First-principles data

Calculations on wolframite-type scandium tantalate (P2/c, monoclinic) (-1% uniaxial strain along [100]) with DFT (PBEsol) yield a volume per atom of 11.5 Å³/atom.
Calculations on Sn7C (Pmm2, orthorhombic) (+1.5% uniaxial strain along [001]) with r2SCAN meta-GGA yield a volume per atom of 29.7 Å³/atom.
With PET-OMat-S (machine-learned potential), we obtain for ScCuSe2 (R-3m, rhombohedral) a volume per atom of 25.5 Å³/atom.
Calculations on NaAu3TiS4 (P-43m, cubic) with DFT (PBEsol) yield a frequency of the lowest Γ-point optical mode (negative values denote imaginary frequencies) of 16.26 cm⁻¹ and a n_e − n_o of 0.000.
With DFT-LDA, we obtain for Ba2Au (I4/mmm, tetragonal) (remark: doubtful: it includes the strain energy of another functional's geometry) an enthalpy of formation of -0.48 eV per atom.
Calculations on VTi2SiC4 (P3m1, trigonal) with r2SCAN meta-GGA yield a volume per atom of 11.9 Å³/atom.
With HSE06+D3, we obtain for Al4SeS3Cl4 (P1, triclinic) a volume per atom of 26.0 Å³/atom.
Calculations on corundum-type indium sulfide (+1% biaxial strain in the (10-10) plane, other dimensions held) with LDA (VWN) (remark: doubtful: the gap is so narrow that the bands may be crossed or inverted) yield a computed band gap E_g of 0.09 eV. As measured, unstrained In2S3 (I41/amd) has a band gap of 2.1 eV.
With HSE06+D3(BJ), we obtain for dichlorodifluoromethane (CCl2F2) (Fdd2, orthorhombic) (at 6 GPa) a computed band gap E_g of 7.25 eV.
Calculations on Li4Ta3NbO12 (Im-3m, cubic) with r2SCAN meta-GGA (remark: without LO-TO splitting) yield a highest-frequency Γ mode without LO–TO splitting of 969 cm⁻¹.
With r2SCAN+D4, we obtain for Li3H3P2 (Pm) (remark: doubtful) a frequency of the lowest Γ-point optical mode (negative values denote imaginary frequencies) of -218.0 cm⁻¹, an ε_∞ (isotropic average) of 4.188 and a n_∞ (orientational average) of 2.046.
With MACE-MPA-0 (machine-learned potential), we obtain for InAl2BAs4 (R3m) an enthalpy of formation of -0.09 eV per atom.